Computed values

Q: What does r²SCAN give for an O atom (bonded to 1 Ga and 2 Zn; 3.45 Å from the defect) at an O vacancy holding one H (charge +1; as H on metal; the missing O was bonded to 1 Ga and 2 Zn; nearest metals Ga at 1.7 Å, Zn at 2.0 Å, Ga at 3.0 Å, Zn at 3.1 Å and Ga at 3.7 Å) in amorphous InGaZnO4 of low density (5.53 g/cm³) (remark: such values missed their lab check; a learned potential made the glass)?
A: The quadrupole coupling C_Q of ¹⁷O is -5.52 MHz and the field-gradient asymmetry η is 0.83.